Calculated properties

PBEsol run on TaPdHg2 (space group P4/mmm, no. 123), cell parameters taken from ZrPdHg2 (remark: doubtful) finished: mean Fermi velocity = 3.288 10⁵ m/s
TM run on Nb2CrRu (space group Fm-3m, no. 225) (remark: doubtful) finished: mean Fermi velocity = 3.817 10⁵ m/s
r2SCAN run on PtCu3 (space group Pm-3m, no. 221), ε_biax = +1% in the (110) plane (remark: doubtful) finished: mean Fermi velocity = 5.614 10⁵ m/s
PBEsol run on sulfur (space group Pm-3m, no. 221), pressurized to 1.5 GPa (remark: doubtful) finished: mean Fermi velocity = 15.23 10⁵ m/s
PBEsol run on Eu2STe (space group P4/mmm, no. 123), +1% strain applied along the [100] axis finished: mean Fermi velocity = 0.570 10⁵ m/s, spin polarisation near the Fermi level = 94.79 %, largest spin moment on one atom = 6.583 μB, energy relative to the unstrained cell = 0.464 meV/atom, uniaxial stress, positive in tension = 0.642 GPa
r²SCAN+SOC run on Hf2GaC (space group R3m) finished: mean Fermi velocity = 6.382 10⁵ m/s
rVV10 run on YbZn (space group Pm-3m, no. 221), cell parameters taken from YbPt finished: mean Fermi velocity = 2.177 10⁵ m/s
SCAN run on scandium bismuthide (space group Pm-3m, no. 221) (remark: doubtful) finished: mean Fermi velocity = 3.138 10⁵ m/s
SCAN run on Ta2MnIn (space group P4/mmm, no. 123) (remark: doubtful) finished: mean Fermi velocity = 3.798 10⁵ m/s
TPSS run on L12 VPd3, +3% strain applied along the [001] axis (remark: doubtful) finished: mean Fermi velocity = 2.290 10⁵ m/s
LDA run on gamma-zirconium monohydride (space group P42/mmc, no. 131), ε_biax = +1.6% in the (001) plane (remark: doubtful) finished: mean Fermi velocity = 3.253 10⁵ m/s
LDA run on silver antimony telluride (space group Cmmm, no. 65), cell parameters taken from AuSbTe2 (remark: doubtful) finished: mean Fermi velocity = 8.132 10⁵ m/s
WC run on hcp cobalt (remark: doubtful) finished: mean Fermi velocity = 3.455 10⁵ m/s
r²SCAN-L run on Ni2AuZn (space group I4/mmm, no. 139) finished: mean Fermi velocity = 3.009 10⁵ m/s
LDA (VWN) run on RuNi3 (space group Pm-3m, no. 221) (remark: doubtful) finished: mean Fermi velocity = 2.401 10⁵ m/s
HSE06 run on L12 TiNi3 (space group Pm-3m, no. 221) finished: mean Fermi velocity = 2.916 10⁵ m/s